Si-terminated MnP-type RhSi(011) with H substituted for one Rh atom 0.8 Å below the surface, axes b < a < c, H sits at the side of the vacancy, whose formation is included by RPBE on rescaled rev-vdW-DF2 geometries (remark: the same calculation in rev-vdW-DF2 missed its lab check on pure metals; metastable, as the impurity lies lower away from the site) => E_subst(H_Rh) relative to ½ H₂(g) and Rh(s) 2.35 eV, energy of segregation from the corresponding site 3.3 Å deep to this site (negative if favorable) -0.48 eV
Sc substituting for one Cu atom at a depth of 3.7 Å in Cu(110) by RPBE on rescaled rev-vdW-DF2 geometries (remark: the same calculation in rev-vdW-DF2 missed its lab check on pure metals) => substitution energy of Sc for Cu relative to bulk Sc and bulk Cu -0.13 eV
Rh in place of one Ti atom 0.2 Å below the Si/Ti-terminated Ti5Si3(0001) surface by RPBE on rescaled rev-vdW-DF2 geometries (remark: the same calculation in rev-vdW-DF2 missed its lab check on pure metals) => substitution energy of Rh for Ti relative to bulk Rh and bulk Ti -0.61 eV, energy of segregation from the corresponding site 5.1 Å deep to this site (negative if favorable) -0.97 eV
Sc substituted for one Si atom in the top plane of the Si-terminated C49-TiSi₂(021) surface, axes a < c < b by BEEF-vdW on rescaled rev-vdW-DF2 geometries (remark: the same calculation in rev-vdW-DF2 missed its lab check on pure metals; the real surface would probably be partly covered by its own adatoms) => substitution energy of Sc for Si relative to bulk Sc and bulk Si -0.16 eV, energy of segregation from the corresponding site 5.4 Å deep to this site (negative if favorable) -1.25 eV
Mg in place of one Ru atom 0.3 Å below the Ru(10-11) surface by r2SCAN+rVV10 on rescaled rev-vdW-DF2 geometries (remark: the same calculation in rev-vdW-DF2 missed its lab check on pure metals) => substitution energy of Mg for Ru relative to bulk Mg and bulk Ru -0.79 eV, energy of segregation from the corresponding site 4.4 Å deep to this site (negative if favorable) -1.44 eV
single Pd-for-Nb substitution 4.1 Å under the terminating Si plane of NbSi₂(101̄2) by BEEF-vdW on rescaled rev-vdW-DF2 geometries (remark: the same calculation in rev-vdW-DF2 missed its lab check on pure metals) => substitution energy of Pd for Nb relative to bulk Pd and bulk Nb 1.84 eV
Pt in place of one Ti atom 0.4 Å below the Si/Ti-terminated TiSi(210) surface, axes b < c < a by RPBE on rescaled rev-vdW-DF2 geometries (remark: the same calculation in rev-vdW-DF2 missed its lab check on pure metals) => substitution energy of Pt for Ti relative to bulk Pt and bulk Ti -0.08 eV, energy of segregation from the corresponding site 5.1 Å deep to this site (negative if favorable) -1.71 eV
substitutional Ni at the Mo site 2.4 Å below the Si-terminated (101̄1) surface of hexagonal MoSi₂ by BEEF-vdW on rescaled rev-vdW-DF2 geometries (remark: the same calculation in rev-vdW-DF2 missed its lab check on pure metals) => E_f(Ni_Mo) referenced to solid Mo and FM bulk Ni 0.96 eV, energy of segregation from the corresponding site 4.6 Å deep to this site (negative if favorable) -0.71 eV
substitutional Nb atom in the top layer of Pd(111) by BEEF-vdW on rescaled rev-vdW-DF2 geometries (remark: the same calculation in rev-vdW-DF2 missed its lab check on pure metals) => substitution energy of Nb for Pd relative to bulk Nb and bulk Pd -1.84 eV, energy of segregation from the corresponding site 4.5 Å deep to this site (negative if favorable) 0.83 eV
indium incorporated substitutionally at one lattice site 3.4 Å into ferromagnetic nickel from its (100) surface by RPBE on rescaled rev-vdW-DF2 geometries (remark: the same calculation in rev-vdW-DF2 missed its lab check on pure metals) => reaction energy for substituting In for Ni, consuming InH₃(g) and releasing 3/2 H₂(g) and ferromagnetic Ni(s) -1.39 eV, energy of segregation from the corresponding site 5.2 Å deep to this site (negative if favorable) 0.01 eV
Zn on one N site 4.3 Å below the TiN(100) surface by BEEF-vdW on rescaled rev-vdW-DF2 geometries (remark: the same calculation in rev-vdW-DF2 missed its lab check on pure metals) => E_subst(Zn_N) relative to Zn(s) and NH₃(g) − 3/2 H₂ 6.20 eV
In in place of one Sc atom 2.6 Å below the Sc-terminated ScSi(010) surface, axes c < a < b by BEEF-vdW on rescaled rev-vdW-DF2 geometries (remark: the same calculation in rev-vdW-DF2 missed its lab check on pure metals; run without spin, though it may be magnetic) => E_form(In_Sc) with respect to InH₃(g) − 3/2 H₂(g) and solid Sc 0.87 eV, energy of segregation from the corresponding site 4.8 Å deep to this site (negative if favorable) 0.02 eV
Zr in place of one Mo atom 2.3 Å below the stepped Mo(321) surface by r2SCAN+rVV10 on rescaled rev-vdW-DF2 geometries (remark: the same calculation in rev-vdW-DF2 missed its lab check on pure metals; run without spin, though it may be magnetic) => substitution energy of Zr for Mo relative to bulk Zr and bulk Mo -0.14 eV, energy of segregation from the corresponding site 4.0 Å deep to this site (negative if favorable) 0.02 eV
Nb_Ni in NiAl(110) (Al/Ni-terminated, site depth 0.2 Å) by BEEF-vdW on rescaled rev-vdW-DF2 geometries (remark: the same calculation in rev-vdW-DF2 missed its lab check on pure metals) => substitution energy ΔE_sub (Nb source: solid Nb, Ni sink: bulk ferromagnetic Ni) 1.70 eV, energy of segregation from the corresponding site 4.2 Å deep to this site (negative if favorable) -0.49 eV
single Nb-for-Ta substitution 0.8 Å under the terminating Si plane of TaSi₂(101̄2) by rev-vdW-DF2 (remark: this method missed its lab check on pure metals) => substitution energy of Nb for Ta relative to bulk Nb and bulk Ta -0.29 eV, energy of segregation from the corresponding site 4.2 Å deep to this site (negative if favorable) -0.06 eV
As in place of one Si atom 5.3 Å below the Si-terminated ZrSi2(021) surface, axes c < a < b by r2SCAN+rVV10 on rescaled rev-vdW-DF2 geometries (remark: the same calculation in rev-vdW-DF2 missed its lab check on pure metals) => E_form(As_Si) with respect to AsH₃(g) − 3/2 H₂(g) and solid Si -0.88 eV
Ru in place of one Ta atom 0.6 Å below the N-terminated ε-TaN(10-11) surface by rev-vdW-DF2 (remark: this method missed its lab check on pure metals) => substitution energy of Ru for Ta relative to bulk Ru and bulk Ta 2.08 eV, energy of segregation from the corresponding site 3.7 Å deep to this site (negative if favorable) -2.23 eV
substitutional In on the Ti site in amorphous Ti₄₇N₃₃O₂₀, mean over sites by PBEsol on r2SCAN geometries (remark: not checked against measurements; a learned potential made the glass) => substitution energy relative to bulk In and bulk Ti 5.28 eV
Co/Si-terminated CoSi₂(110) slab with Ni substituted for one of its top-layer Si atoms, Ni relaxes off the site by BEEF-vdW on rescaled rev-vdW-DF2 geometries (remark: the same calculation in rev-vdW-DF2 missed its lab check on pure metals; metastable, as the impurity lies lower away from the site) => E_f(Ni_Si) referenced to solid Si and FM bulk Ni 0.33 eV, energy of segregation from the corresponding site 3.8 Å deep to this site (negative if favorable) -0.60 eV
Cu substituting for one Ti atom at a depth of 2.2 Å in Ti(0001) by RPBE on rescaled rev-vdW-DF2 geometries (remark: the same calculation in rev-vdW-DF2 missed its lab check on pure metals; magnetic, but relaxed without spin) => substitution energy of Cu for Ti relative to bulk Cu and bulk Ti 0.27 eV, energy of segregation from the corresponding site 4.5 Å deep to this site (negative if favorable) 0.18 eV